Simulation summary

formula & symmetry & case & functional & remark & result \\
\hline
rhombohedral PbZrO3 & R3c & - & DFT (PBEsol) & - & median optical transition energy 6.153 eV \\
BeHg3STe3 & Pmm2 & - & LAK & doubtful: so small a gap may close between the k-points & median optical transition energy 3.279 eV \\
PbSe & I-43m & - & TASK & - & median optical transition energy 5.935 eV \\
Cs2AlGaC4O12 & P-1 & - & DFT (r2SCAN) & - & median optical transition energy 13.18 eV \\
K2HfHF5 & Amm2 & pressure: 16 GPa & MS1 & - & median optical transition energy 13.31 eV \\
Bi3GaS3Te3 & Pm & - & MGGAC & - & median optical transition energy 3.628 eV \\
Ti3Si4C7 & R3m & - & BEEF-vdW & - & median optical transition energy 3.759 eV \\
HgSiS & P3m1 & - & rev-vdW-DF2 & - & median optical transition energy 2.289 eV \\
LuHfNO2 & Imma & - & mBJ & - & median optical transition energy 8.697 eV \\
Hf2ZrPbO8 & P-42m & - & DFT (PBEsol) & - & median optical transition energy 7.538 eV; harmonic average of the effective mass of holes over crystal directions 1.735 m₀ \\
Lu2O3 & Cmcm & -2% biaxial strain in the (010) plane & DFT (PBEsol) & - & median optical transition energy 8.738 eV; energy difference ΔE with respect to the unstrained lattice 11.11 meV atom⁻¹; average in-plane normal stress (+ tensile, − compressive) -6.940 GPa \\
MgMoN2 & P63/mmc & strained +3% in shear between [11-20] and [0001] & HSE06+BSE & - & median optical transition energy 4.520 eV \\
NaYSSe & R3m & strained +4.5% in shear between [0001] and [1-100] & AM05 & - & median optical transition energy 5.559 eV; energy difference ΔE with respect to the unstrained lattice 3.602 meV atom⁻¹; shearing stress 1.103 GPa \\
Pd2SnS6 & C2/m & - & DFT (r2SCAN) & - & median optical transition energy 2.409 eV \\
MgZnGeO4 & Cm & in the unit cell of MgZnHfO4 & DFT (PBEsol) & doubtful: a control may not isolate what it is meant to, or may not be quite as described & median optical transition energy 7.479 eV \\
AgC4N3 & Ima2 & - & r2SCAN+D3(BJ) & - & median optical transition energy 6.837 eV \\